{"formula": "LiBi2NbSe6", "sg": "C2/m, No. 12", "xc": "r²SCANh", "theoretical E_gap [eV]": 0.98}